Computed values

Q: What does HSE06 give for a substitutional tantalum dopant (Ta_Si) in diamond cubic Si (charge 0, spin 1/2, about D2d symmetry, nucleus: Si with 4 Si at 2.35 to 2.36 Å, 5.98 Å from the atom with the most spin, mean of 8 alike) (remark: the isotropic part lacks core polarization)?
A: The A_iso(²⁹Si) is -0.97 MHz and the ²⁹Si anisotropic hyperfine parameter b (with A∥ = a + 2b) is -0.25 MHz.